DFT results

Q: What does r2SCAN+rVV10 give for an unsupported 5-cation-layer (111) slab cleaved from ferroelectric o-ZrO2 (Pca21) (polar axis c, positive face has 1 O swapped out for N and negative face gains an equal number of H⁺ per 46 Å² cell) (remark: not checked against measurements)?
A: The d_avg(OH–cation) for 2-fold coordination at the negative polar surface is 2.22 Å and the ⟨q_Bader⟩ for OH coordinated by 2 cations on the negative polar face is -0.72 e.